formula	symmetry	system	functional	remark	result
Pt$_8$Mg (110)	I4/mmm	t$_{film}$ = 17.6 Å	PBEsol	-	specific surface energy 2.19 J m⁻²
WRuCu2Al6	C2	Fe substituting for Cu (14-fold site), 1 in 6	BEEF-vdW	-	density of states within about 0.4 eV of the Fermi energy 0.521 states/eV per atom
Ni$_3$PdCo (010)	Cm	t$_{film}$ = 6.4 Å	HSE06	-	theoretical energy band gap 0.00 eV
Zn$_3$AgPt$_{12}$	P4/mmm	-	N12	-	density of states within about 0.4 eV of the Fermi energy 0.800 states/eV per atom
Ga$_5$N$_2$P$_2$As	Imm2	-	PBEsol	-	ΔH$_f$ -0.26 eV atom⁻¹
HgCd$_5$Se$_3$Te$_3$	P3m1	I dopant on a Se site (site 1 of 3), on 1 of 9 sublattice sites	MS-PBEl	doubtful: it includes the strain energy of another functional's geometry	ΔE$_{sub}$ 0.87 eV
Ca$_4$Sb$_2$N	I4/mmm	-	r2SCAN-L	-	density of states within about 0.2 eV of the Fermi energy 0.487 states/eV per atom
Ga$_2$PtY$_2$ (010)	C2/m	t$_{film}$ = 8.5 Å	vdW-DF3-opt2	doubtful: it includes the strain energy of another functional's geometry	specific surface energy 1.55 J m⁻²
Cu$_4$AgTi$_3$	Pmm2	neutral Cu-on-Ag antisite defect, 32-atom host supercell, chemical potentials taken from the elemental phases	HSE06	doubtful: it includes the strain energy of another functional's geometry	E$_f$ -0.36 eV
Zn$_3$Ti$_3$N	Fd$\bar{3}$m	Sn dopant on a Ti site, on 1 of 12 sublattice sites	HSE06	-	density of states within about 0.4 eV of the Fermi energy 0.440 states/eV per atom
AgYSe$_2$	P$\bar{4}$2$_1$m	-	MS2	doubtful: it includes the strain energy of another functional's geometry	ΔH$_f$ -1.29 eV atom⁻¹
Co$_3$FeGe (001)	Cmcm	t$_{film}$ = 7.9 Å	PET-OMat-S (machine-learned potential)	-	specific surface energy 1.75 J m⁻²
Ti5Si	Cmmm	(100) surface, 7.8 Å film	vdW-DF-cx	-	E$_{vac}$ − E$_F$ 3.32 eV
W$_3$NbS$_6$Se$_2$	Imm2	vanadium dopant on a W site (next to 6 S), on 1 of 6 sublattice sites	rVV10	-	density of states within about 0.4 eV of the Fermi energy 0.401 states/eV per atom
AlIn$_8$ (100)	I4/mmm	t$_{film}$ = 10.1 Å	PET-MAD-S 1.6 (machine-learned potential)	-	specific surface energy 0.39 J m⁻²
Ni$_2$Y$_3$Si$_2$ (010)	Immm	t$_{film}$ = 6.1 Å	LDA	-	density of states within about 0.2 eV of the Fermi energy 1.029 states/eV per atom